Calculated properties

We ran optB86b-vdW on WIr5 in Cmmm and found that its average volume per atom is 14.6 Å³ per atom.
When MoCu4 in R-3m is calculated with PBEsol (remark: without LO-TO splitting), the highest-frequency Γ mode without LO–TO splitting is 251 cm⁻¹.
When BaAgCuSi in R3m is calculated with r2SCAN+SOC, the average volume per atom is 23.2 Å³ per atom.
We ran PET-OMAD-S (machine-learned potential) on Ga3AlN2P2 in Cmm2 and found that its formation energy per atom is -0.41 eV per atom.
When WRuAg2 in Cmcm is calculated with r2SCAN, the average volume per atom is 15.8 Å³ per atom.
We ran vdW-DF-C09 on CaLaAuCu in F-43m and found that its average volume per atom is 22.8 Å³ per atom.
We ran r2SCAN on Cd3ZnS3Te in P3m1 ((0001) in-plane biaxial strain of -1.5%) and found that its a is 4.115 Å, its c-axis length is 13.99 Å, its density is 5.072 g/cc, its average nearest-neighbor distance ⟨d_NN⟩ is 2.498 Å, its distance from zinc to the closest atom in its first coordination shell is 2.326 Å and its first-shell Zn bond distance (max.) is 2.462 Å.
We ran PBEsol on rhombohedral KNbO3 in R3m (-0.5% biaxial strain in the (10-10) plane) and found that its energy difference ΔE with respect to the unstrained lattice is 0.370 meV/atom and its half-trace of the in-plane stress tensor (compression negative) is -0.833 GPa.